First-principles data

| compound | case | method | lowest Wiberg bond order from Cd to the ligand's phosphoryl O | highest Wiberg bond order from Cd to the ligand's phosphoryl O | lowest Cd–O(H2O) WBI | WBI_max(Cd–OH₂) |
|---|---|---|---|---|---|---|
| Cd(C2H4O7P2)(H2O)4²⁻ (aq) | distorted octahedral, singlet, ligand bound by 2 phosphoryl O, protonated at alcohol O; ligand, in any protonation state: 1-hydroxyethane-1,1-diphosphonate | ωB97M-V/SMD//B3LYP-D4 with no outer waters | 0.11 | 0.14 | 0.08 | 0.11 |